Simulation summary

1. surface reaction CH2CNCH2_ads → CH2CN_ads + CH2_ads over Cu(111): r2SCAN+rVV10//rev-vdW-DF2 (remark: the same calculation in rev-vdW-DF2 missed its lab check) activation barrier from the adsorbed reactant 1.44 eV
2. low-density a-InGaZnO4 model with ρ = 4.75 g·cm⁻³, Zn atom (with a share of the trapped electrons; neighbours O at 1.87 and 1.93 Å; nearest metal In at 2.57 Å; 2.35 Å from the defect) at an O vacancy (charge 0; the missing O was bonded to 1 In, 1 Ga and 2 Zn; nearest metals Zn at 2.1 Å, Ga at 2.2 Å, In at 2.3 Å, Zn at 2.4 Å and Zn at 3.0 Å): r2SCAN ΔSCF (remark: not checked against measurements; a learned potential made the glass) core-level Zn 2p binding-energy shift (relative to its element's mean in the defect-free film) 0.05 eV
3. a-HfO2 with an OH site density of 6.7 sites/nm², reaction [C6H6N]* + HfI4 → I* + [C6H6N]HfI3 at a full inhibitor layer of aniline (bound by aniline + OH* → C6H6N* + H2O; 4.2 per nm²), less one molecule per cell,, 1.19 nm² cell, gas at 10 Pa: transition-state theory on optB88-vdW//r2SCAN+rVV10 (remark: not checked against measurements; from a constrained structure, not a true saddle; in the adsorbed product the ligand only bridges to the surface; one patch of a glass that a learned potential made; the constraint may raise the top; with estimated vibrations) log10 of the net rate per site in s⁻¹, ignoring competing reactions (150 °C) -2.5, log10 of the net rate per site in s⁻¹, ignoring competing reactions (250 °C) -2.4, log10 of the net rate per site in s⁻¹, ignoring competing reactions (350 °C) -2.3
4. interstitial hydrogen near the Si3N4/Si(001) heterointerface, 1.0 Å into the Si from interface 1, bonded to 1 N at charge +1, bonded to 1 Si at charge -1: HSE06 (remark: one site in one model; this method missed its lab check) isotropic Si-29 hyperfine coupling of the atom with the most spin (charge state 0) -221.6 MHz
5. gas-phase reaction GeMe(OMe)3 → Ge(OMe)3 + Me: ωB97M(2)//PBE0-D3(BJ) bond dissociation enthalpy at 298 K 345.4 kJ/mol
6. a-SiO2 with an OH site density of 4.1 sites/nm², reaction O-[C8H11O2Si]* + MoO2Cl2 → O-MoOCl2(O[C8H11O2Si])* at a full inhibitor layer of trimethoxy(phenyl)silane (bound by SiPh(OMe)3 + H* → SiC8H11O2* + CH4O; 2.1 per nm²), 1.45 nm² cell: ωB97M-V//r2SCAN+rVV10 (remark: not checked against measurements; one patch of a glass that a learned potential made; the slab has a lower form) transition-state energy (relative to the separated reactants) 0.77 eV, activation barrier (from the adsorbed state) 1.57 eV, reaction energy (from the separated reactants to the adsorbed products) -0.58 eV
7. Ir_Al at the asymmetric Σ75 (3 -4 0)/(2 -11 10) GB (θ = 52.2°) in CsCl-structured IrAl, lowest arrangement found, 5.95 antisite atoms per nm²: PBEsol + Landauer transport (remark: the same calculation in r2SCAN missed its lab check on pure metals' clean boundaries; may not be converged) specific resistance 8.14 fΩ m², mean electron reflection probability 72.6 %, Landauer conductance per area 0.08921 ×10¹⁵ S/m²
8. an interstitial O2 molecule in amorphous In-Ga-Zn oxide (In:Ga:Zn = 2:1:2), mean over sites beside voids, Fermi level at the conduction band minimum, against O2 gas: HSE06 (relaxed in HSE06) (remark: a learned potential made the glass; not checked against measurements, and a related check on crystals missed; without dispersion) formation energy (charge 0) 1.17 eV, formation energy (charge -1) 0.54 eV, formation energy (charge -2) 0.28 eV
9. iridium [#225], free-standing 1.35 nm thick (100) film, 7 atomic layers, 300 K, current along [011]: RPBE on rescaled r2SCAN geometries (remark: not checked against measurements) ballistic conductance per width 29.2 G₀/nm, ballistic conductance per cross-sectional area 1.66 ×10¹⁵ S/m², ratio to the bulk's ballistic conductance per area 0.833, ratio to the bulk's conductivity (at the same constant relaxation time) 0.677
10. zinc blende Ga0.75Sc0.25N doped with 16.7% B on the cation sites, stress-free, one quasi-random Ga28Sc12B8N48 cell: r2SCAN+rVV10 effective coordination number of N 2.9, mean bond length of N 1.792 Å
11. clean TiN(100) surface, surface Ti atom (bonded to H and 5 N; 0.1 Å above the adsorbate-free surface's top heavy atom) beside reacted HCl (split into Cl (on Ti) and H (on Ti)), coverage 0.86 per nm²: RPBE ΔSCF on r2SCAN+rVV10 geometries (remark: its lab check passed, but had no case like this; its calibration, in a metal, may not carry over; other products may be lower) core-level Ti 2p3/2 binding energy (from the Fermi level, calibrated to one measured line) 454.95 eV
12. alpha-aluminum oxide [#167], Al-site Ir (Ir_{Al}), net spin 2 μB at charge +2 and 1 μB at charge +1: HISS (remark: such values missed their lab check) vertical emission energy if radiative (electron capture at charge +2) 6.88 eV, vertical photoionization energy (electron release from charge +1) 9.04 eV, vertical emission energy if radiative (hole capture at charge +1) 0.41 eV, vertical photoionization energy (hole release from charge +2) 2.57 eV
13. an adlayer of atomic B on Co(0001), 0.85 nm² cell: RPBE//rev-vdW-DF2 (remark: not checked against measurements; the surface itself rearranges) mean formation energy per adsorbate (23.5 per nm², against BH3(g) and H2(g)) -0.87 eV
14. monolayer MoS2 capped with amorphous Al2O3, O atom (bonded to 2 Al at 1.71 to 1.72 Å with an angle of 116°; 1.4 Å into the amorphous Al2O3 from the interface) in a stack: r2SCAN ΔSCF on HSE06+D3(BJ) geometries (remark: atoms' shifts narrowly missed their lab check; one small model of the interface) core-level O 1s binding-energy shift (relative to the mean line inside the amorphous Al2O3) -0.84 eV
15. ordered Hf0.5Zr0.5O2 [#7], interstitial N (N_{i}), an ordered alloy, in its lowest form at each charge: r2SCAN (remark: not checked against measurements) transition level above valence band (0/-1) 1.87 eV, pressure coefficient of the transition level's height above the valence band (0/-1) -13 meV/GPa, pressure coefficient of the transition level's depth below the conduction band (0/-1) 26 meV/GPa
16. B3 aluminum phosphide, interstitial H (H_{i}), with the pure elements as reservoirs: HSE06 (remark: not checked against measurements) formation energy with Fermi level in mid gap 1.26 eV, most stable charge with Fermi level in mid gap 1 e, formation energy with Fermi level at valence band top (charge +1) 0.12 eV, formation energy with Fermi level at valence band top (charge -1) 2.85 eV